Computed values

| Compound | Case | Method | Remark | Distance between the attacked Sr and the leaving O [Å] | Sr–F distance (attacked atom to the molecule's F) [Å] | Separation between the incoming molecule's F and the transferred H [Å] | Distance between the leaving-group oxygen and the transferring hydrogen [Å] |
|---|---|---|---|---|---|---|---|
| vitreous SrTiO$_3$ | reaction Sr-O + HF → Sr-F + H-O of one molecule with one Sr-O bond, at one 2.66 Å bond picked as typical, with the attacked Sr bonded to 6 O, and the leaving O to 1 Ti and 3 Sr at angles of 96°, 98° and 107° to the bond, in the product | r²SCAN+rVV10 | a learned potential made the glass; other bonds change too; the molecule falls apart with no barrier | 3.36 | 2.43 | 3.18 | 1.02 |